Calculated properties

B3LYP-D4/C-PCM with 12 explicit outer waters run on monocation [ScCl(OH)(H2O)4]⁺ in water solution, octahedral, singlet finished: mean distance from scandium to the coordinated chlorine atoms = 2.467 Å, ⟨r(Sc–O_OH)⟩ = 1.975 Å, mean Sc–O(water) bond distance = 2.196 Å, number of solute–outer water hydrogen bonds with the solute as donor = 8, n_HB accepted from outer-shell waters = 5